Computed values

HSE06 gives Nb on Hf's site next to Si on Hf's site in monoclinic HfO2 (space group P21/c) (charge 0, spin 1/2, about C1 symmetry, nucleus: Hf with 7 O at 2.09 to 2.25 Å, 3.44 Å from the atom with the most spin) (remark: hardly checked against measurements for such a metal; the isotropic part lacks core polarization) a principal ¹⁷⁷Hf hyperfine value (smallest in size) of 5.58 MHz, a principal ¹⁷⁷Hf hyperfine value (middle in size) of 6.24 MHz and a principal ¹⁷⁷Hf hyperfine value (largest in size) of 6.76 MHz.